DFT results

PBE0-D3(BJ) predicts that the gas-phase reaction TaEtF4 → TaEtF3 + F has a d_reactant(Ta-F), leaving ligand of 1.878 angstrom, a total Wiberg-Mayer bond index to the leaving ligand of 0.80, a relaxed force constant of the bond that breaks of 436 N/m, a Bader charge of the leaving ligand in the reactant of -0.68 e and a ΔE_elec for dissociation into unrelaxed fragments of 668 kJ mol⁻¹.

PBE0-D3(BJ) gives the gas-phase reaction TaF4(OH) → TaF3(OH) + F a d_reactant(Ta-F), leaving ligand of 1.885 angstrom, a total Wiberg-Mayer bond index to the leaving ligand of 0.77, a relaxed force constant of the bond that breaks of 420 N/m, a Bader charge of the leaving ligand in the reactant of -0.69 e and a ΔE_elec for dissociation into unrelaxed fragments of 691 kJ mol⁻¹.